Computed values

[r2SCAN on HSE06 geometries] rutile tin dioxide in P4_2/mnm, No. 136, indium replacing tin complexed with indium replacing tin, charge 0, spin 1, about Cs symmetry, nucleus: Sn with 6 O at 2.01 to 2.18 Å, 3.96 Å from the atom with the most spin (remark: the isotropic part lacks core polarization): isotropic ¹¹⁹Sn hyperfine coupling a = 62.0 MHz, axial ¹¹⁹Sn hyperfine coupling b (A∥ = a + 2b) = 2.13 MHz